According to PBEsol, InTi2N (space group R-3m) has a heat of formation of -1.2 eV per atom.